Calculated properties

HfAlGa2 (P4/mmm)
functional: r2SCAN
E_f: -0.38 eV atom⁻¹